Calculated properties

Crystal, Symmetry, Theory, Energy of mixing from Tl2TeCl4I2 and Tl2TeCl4Br2 in the I4/m structure [meV/atom]
Tl2TeCl4IBr, "I4, tetragonal", DFT-HSE06, 2.653